Computed values

Crystal, Symmetry, Theory, DOS within ~0.2 eV of EF [states/eV per atom]
Hf2ZrMoC4, C2/m, PBEsol, 0.355